## amorphous InGaZnO4 (cooled at 3 K/ps), In atom (bonded to 6 O at 2.09 to 2.22 Å), defect-free, quenched sample 8
r2SCAN meta-GGA results
remark: such values missed their lab check, which had only other elements; a learned potential made the glass
¹¹⁵In NMR quadrupolar coupling parameter C_Q: -156 MHz
asymmetry ηQ of the quadrupole coupling tensor: 0.85